Simulation summary

1. OH-terminated α-cristobalite SiO₂(101) with 4.9 single Si-OH groups per nm², band of the Si-O stretch of OH bonded to Si (mixed with the motion of the slab's own bonds; 4 modes per cell) at the reacting site after the step O-H* + SiMe3Cl → O-SiMe2Cl* + CH4, 1.6 nm² cell: DFT-PBEsol (remark: the product may have lower forms) ⟨d⟩ of the stretching bonds 1.630 angstrom